First-principles data

Crystal & Space group & Case & Method & Remark & Surface energy [J/m²] & expt. \\
\hline
NiSi & Pmmn & (010) surface, 6.5 Å film & vdW-DF2 & - & 1.09 & - \\
Cd3Zn2S5 & Cm & (010) surface, 8.1 Å film & r2SCAN+D3(BJ) & doubtful: it includes the strain energy of another functional's geometry & 0.58 & - \\
Pd$_{3}$Li(111) surface & Pm-3m & 6.7 Å film & DFT-LDA & doubtful: it includes the strain energy of another functional's geometry & 1.60 & - \\
ordered Ga$_{0.25}$Al$_{0.75}$N(100) surface & Pmn2$_{1}$ & 7.8 Å film & CHGNet 0.3.0 (machine-learned potential) & - & 1.50 & - \\
InAlO$_{3}$(11-20) surface & R3m & 9.8 Å film & r2SCAN meta-GGA & doubtful: it includes the strain energy of another functional's geometry & 1.49 & - \\
Ti$_{3}$Cu$_{2}$Al(010) surface & Pmmn & 4.2 Å film & PET-OMat-S (machine-learned potential) & - & 1.92 & - \\
CaMgSi (calcium magnesium silicide) & Pnma & (010) face, 6.6 Å film & DFT (PBEsol) & - & 1.12 & - \\
B3 aluminum antimonide(110) surface & - & 17.6 Å film & r2SCAN meta-GGA & - & 0.66 & - \\
BaPtSi$_{3}$(100) surface & I4mm & 8.8 Å film & DFT-LDA & doubtful: it includes the strain energy of another functional's geometry & 1.08 & - \\
hexagonal lanthanum oxide(0001) surface & P-3m1 & 18.1 Å film & PW91 & doubtful: it includes the strain energy of another functional's geometry & 0.64 & - \\
ZnGeN$_{2}$ (zinc germanium nitride) & R3m & (11-20) face, 9.7 Å film & DFT (PBE) & - & 1.05 & - \\
ordered InP$_{0.5}$Sb$_{0.5}$(11-20) surface & P3m1 & 8.7 Å film & MACE-MPA-0 (machine-learned potential) & - & 0.33 & - \\
NiPt & R-3m & (11-20) surface, 6.7 Å film & MEAM (force field) & - & 2.08 & - \\
rock-salt NaCl & Fm-3m & (001) surface, 5.6 Å film & PET-MAD-S 1.6 (machine-learned potential) & - & 0.19 & surface energy 0.3 J/m² ((001) face, extrapolated to 0 K, cleavage or contact angle) \\
GeSi$_{2}$N$_{4}$(010) surface & P2$_{1}$/m & 4.4 Å film & PET-MAD-S 1.6+D3(BJ) (machine-learned potential) & - & 3.04 & - \\
FeB-type HfSi & Pnma & (100) surface, 6.8 Å film & r2SCAN meta-GGA & doubtful: it includes the strain energy of another functional's geometry & 2.59 & - \\
beta-gallium oxide(100) surface & - & 11.9 Å film & PET-OMat-S (machine-learned potential) & - & 0.45 & - \\
AlInGa4P4As2 & No. 8 & (010) surface, t_film = 5.9 Å & DFT (PBEsol) & - & 0.86 & - \\
ordered Ge$_{0.5}$Si$_{0.5}$O$_{2}$(010) surface & Cmmm & 6.1 Å film & PET-MAD-S 1.6+D3(BJ) (machine-learned potential) & - & 1.22 & - \\
TiNbO$_{4}$(100) surface & Imm2 & 3.9 Å film & DFT (PBEsol) & - & 0.50 & - \\
FeSeS(100) surface & Pmn2$_{1}$ & 5.2 Å film & MACE-MPA-0 (machine-learned potential) & - & 0.98 & - \\
L11 NiCu(10-10) surface & - & 5.7 Å film & DFT (PBE) & doubtful: it includes the strain energy of another functional's geometry & 1.92 & - \\
GaAlO$_{3}$(11-20) surface & R-3 & 9.9 Å film & PET-OMat-S+D3(BJ) (machine-learned potential) & - & 1.97 & - \\
Cu$_{2}$InScO$_{4}$(11-20) surface & P-3m1 & 4.9 Å film & r2SCAN+D3(BJ) & - & 1.37 & - \\
ordered Sc$_{0.5}$Al$_{0.5}$N(11-20) surface & R-3m & 9.1 Å film & DFT-LDA & doubtful: it includes the strain energy of another functional's geometry & 3.02 & - \\
AlBN$_{2}$(11-20) surface & P3m1 & 4.3 Å film & SevenNet-0 (machine-learned potential) & - & 1.33 & - \\
MnFe$_{6}$(100) surface & C2/m & 13.1 Å film & MEAM (force field) & - & 2.45 & - \\
C49 hafnium disilicide(110) surface & Cmcm & 3.6 Å film & r2SCAN meta-GGA & doubtful: it includes the strain energy of another functional's geometry & 2.03 & - \\
L11 silver antimony telluride(11-20) surface & - & 8.7 Å film & r2SCAN meta-GGA & doubtful: it includes the strain energy of another functional's geometry & 0.31 & - \\
ScZnAlO$_{4}$(11-20) surface & R3m & 4.9 Å film & DFT (PBEsol) & - & 0.79 & - \\
CoCu$_{3}$(001) surface & Cmcm & 5.3 Å film & r2SCAN meta-GGA & doubtful: it includes the strain energy of another functional's geometry & 1.89 & - \\
CaAgZn(001) surface & C2/m & 21.1 Å film & DFT (PBEsol) & - & 0.70 & - \\